Crystal & Symmetry & Case & Functional & Result \\
\hline
trigonal ordered In0.5Ga0.5Sb & No. 156 & -2% biaxial strain in the (0001) plane & CHGNet 0.3.0 (machine-learned potential) & min. optical phonon freq. at Γ (imag. as negative) 19.16 cm^-1 \\
trigonal SnAuTlF6 & No. 156 & - & SevenNet-0 (machine-learned potential) & min. optical phonon freq. at Γ (imag. as negative) -109.0 cm^-1 \\
Ge3Si5 & Amm2 & -1% biaxial strain in the (100) plane & SevenNet-0 (machine-learned potential) & min. optical phonon freq. at Γ (imag. as negative) 95.32 cm^-1 \\
orthorhombic ordered Si0.5Sn0.5 & No. 51 & -1.2% biaxial strain in the (100) plane & GGA-PBEsol & min. optical phonon freq. at Γ (imag. as negative) -36.99 cm^-1 \\
tetragonal Cd2MgS3 & No. 119 & - & GGA-PBE & min. optical phonon freq. at Γ (imag. as negative) 52.32 cm^-1; average high-frequency dielectric constant 5.299 \\
rhombohedral Zn2AsI & No. 160 & - & PBE+D3(BJ) & min. optical phonon freq. at Γ (imag. as negative) 37.71 cm^-1 \\
chalcopyrite CGSe & - & at 4 GPa & GGA-PBEsol & min. optical phonon freq. at Γ (imag. as negative) 56.60 cm^-1 \\
platinum disulphide & - & freestanding sheet, +1.2% biaxial strain in its plane & PET-MAD-S 1.6+D3(BJ) (machine-learned potential) & min. optical phonon freq. at Γ (imag. as negative) 283.4 cm^-1 \\